Computed values

hybrid DFT (HSE06) run on wurtzite AlN [P63mc], Fe on Al's site, charge 0, spin 5/2, about C3v symmetry, nucleus: Fe with 4 N at 1.95 to 1.97 Å, part of the defect and with the most spin (remark: transition-metal guests' couplings missed their lab check; the orbital term is left out, and may be large) finished: smallest-magnitude eigenvalue of the iron-57 hyperfine A-tensor = -15.2 MHz, ⁵⁷Fe principal HFCC (middle of the three by magnitude) = -15.3 MHz, largest-magnitude principal value of the ⁵⁷Fe hyperfine tensor = -15.3 MHz, ⁵⁷Fe Fermi contact hyperfine term due to core spin polarization = -27.2 MHz